r²SCAN + Kubo-Greenwood on PBEsol geometries gives randomly placed Ru atoms on Al sites in Al3Sc (space group Pm-3m) (2.9 per 100 lattice sites, or 4% of the Al sites, atoms at rest, averaged over directions) a residual resistivity ρ0 of 65.1 μΩ cm and a specific residual resistivity of the defects ρ0/c of 23 μΩ cm per % of sites.
RPBE on r²SCAN geometries predicts that In on Ni's site in Ni3Si (space group Pm-3m) (remark: not checked against measurements) has an In impurity formation energy, referenced to bulk In and bulk Ni of 1.91 eV.
DFT-r2SCAN gives the Ti-F complex (substitutional Ti and off-center substitutional F on two Ru sites) in ruthenium (space group #194) (supercell of 96 sites, pair distance 1.95 Å, ideal sites 2.71 Å apart, 4 shared host neighbours, F with 4 neighbouring Ru) (remark: this method missed its lab check on indium's pairs in Cu and Ag; may include binding to the vacancy beside F; the interaction reaches far, so further shells and periodic images may matter) an Eb (positive if bound) of 0.738 eV.
a mean-field microkinetic model on r²SCAN+rVV10//rev-vdW-DF2 (worse than guessing on published processes) predicts that an AB-type thermal ALD process for Ir on Ir(211) (A = Ir(C2H4)2(acac), B = N2H4) (doses: 10 Pa for 2 s then 100 Pa for 10 s, with 5 s purges, acac: acetylacetonate) (remark: this model missed its lab check; every site acts as a step edge in the model; the model has no sink for the precursor's carbon, so any that stays limits growth; no growth of Ir, with solid C favoured; that may be false, as this functional puts deposition too far uphill) has a net growth per cycle (GPC) of Ir at 100 °C of 0.00 atoms/nm².